Calculated properties

When MgYNi2Si2 [P-3m1] is calculated with hybrid DFT (HSE06), the calculated energy band gap is 0.00 eV.

We ran HSE12s on Hf4Zr4Ir4CoNi3 [P-43m] and found that its calculated energy band gap is 0.00 eV.

We ran HSE12 on rutile magnesium fluoride [P42/mnm] and found that its calculated energy band gap is 10.02 eV. As measured, MgF2 (P42/mnm) has a band gap of 12.2 eV.

We ran r2SCAN+rVV10 on Ti2Ru3Ni2Al3 [C2/m] and found that its calculated energy band gap is 0.00 eV.

When the (110) face of YSO [Cmce] (5.1 Å film) is calculated with HISS+SOC, the calculated energy band gap is 3.86 eV.

When MgZnTe2 [Pnma] is calculated with N12-SX, the calculated energy band gap is 2.61 eV.

When rock-salt YSb [Fm-3m] is calculated with HSE12, the calculated energy band gap is 0.00 eV.

When the (11-20) face of diyttrium carbide [P-3m1] (5.3 Å film) is calculated with hybrid DFT (HSE06), the calculated energy band gap is 0.00 eV. In experiments on bulk Y2C (R-3m), the band gap is 0 eV (metallic, no gap).

We ran hybrid DFT (HSE06) on the (10-10) face of BaIrGa2 [P63/mmc] (11.1 Å film) and found that its calculated energy band gap is 0.00 eV.

We ran hybrid DFT (HSE06) on the (100) face of Fr4TlBr5 [I4] (11.3 Å film) and found that its calculated energy band gap is 4.74 eV.

When Ti2N2S [Cmc21] is calculated with evGW@r2SCAN, the calculated energy band gap is 3.23 eV.

We ran DFT (r2SCAN) on Sn4BiAs2 [C2/m] and found that its calculated energy band gap is 0.00 eV.

We ran DFT (r2SCAN) on the (100) face of Y2GaSi2 [Immm] (6.0 Å film) and found that its calculated energy band gap is 0.00 eV.

We ran DFT (LDA) on a free-standing 2D crystal of VTeSe4 [C2/m] (3 layers) and found that its calculated energy band gap is 0.00 eV.

We ran CAM-B3LYP on Ca2SiSe4 [Cmmm] and found that its calculated energy band gap is 3.48 eV.

When dolomite-type CaB2SnO6 is calculated with evGW0@PBEsol, the calculated energy band gap is 6.79 eV.

We ran vdW-DF-cx on the (100) surface of Al5P2As3 [C2] (4.4 Å film) (remark: doubtful: the gap is so narrow that the bands may be crossed or inverted) and found that its calculated energy band gap is 0.10 eV.

When the (100) face of tetragonal barium peroxide [I4/mmm] (15.1 Å film) is calculated with hybrid DFT (HSE06), the calculated energy band gap is 3.13 eV.

When the (110) face of Sn5As4P [I4/mmm] (11.3 Å film) is calculated with hybrid DFT (HSE06), the calculated energy band gap is 0.00 eV.

When the (11-20) face of BaNiGe2 [R-3m] (4.1 Å film) is calculated with DFT (r2SCAN), the calculated energy band gap is 0.00 eV.

We ran hybrid DFT (HSE06) on the (110) face of Ti2WCu [P4/mmm] (4.5 Å film) and found that its calculated energy band gap is 0.00 eV.

When the (11-20) surface of Ba2Pt6GeAs [R-3m] (6.7 Å film) is calculated with hybrid DFT (HSE06), the calculated energy band gap is 0.00 eV.

We ran HISS on the (100) surface of PbSnSe2 [P4/nmm] (8.7 Å film) and found that its calculated energy band gap is 1.27 eV.

We ran DFT (r2SCAN) on the (10-10) face of Ti6Pb2O [P-3m1] (5.1 Å film) and found that its calculated energy band gap is 0.00 eV.